DFT-r2SCAN run on NiCaPF (P4/nmm) finished: net moment = 0.00 μB/atom
DFT-HSE06 run on chalcopyrite MgSiN2 (I-42d) finished: net moment = 0.00 μB/atom
DFT-PBE run on PtBeSi (platinum beryllium silicide) (Pnma) finished: net moment = 0.00 μB/atom
r2SCAN+rVV10 run on Ba2Ni2S (barium nickel sulfide) (R-3m) finished: net moment = 0.00 μB/atom
DFT-r2SCAN run on intermetallic Ra3Au2 (R-3) finished: net moment = 0.00 μB/atom
r2SCAN+rVV10 run on Sr3Mg5BeN6 (strontium magnesium beryllium nitride) (Cmc21) finished: net moment = 0.00 μB/atom
r2SCAN+rVV10 run on Cs5ScTe8 (cesium scandium telluride) (I-4) finished: net moment = 0.00 μB/atom
rev-vdW-DF2 run on KBiTe2 (potassium bismuth telluride) (I41/amd) finished: net moment = 0.00 μB/atom